Calculated properties

Crystal; Symmetry; Case; Functional; Static dielectric constant
Sr2HfSnO6; C2/m; at p = 12 GPa; PBEsol; 18